crystal & symmetry & functional & result \\
\hline
pyrochlore La2Hf2O7 & Fd-3m & r2SCAN & electronic permittivity 4.31; ionic permittivity 22.6; refractive index 2.08; birefringence 0.000; reflectance below the gap 0.122; electronic polarisability 19.6 Å³ per formula unit \\
SrCaMgSbAs & Cmc21 & r²SCAN+rVV10 and r²SCAN & elastic constant (C44) 26.9 GPa; elastic constant (C55) 31.0 GPa; elastic constant (C66) 37.2 GPa \\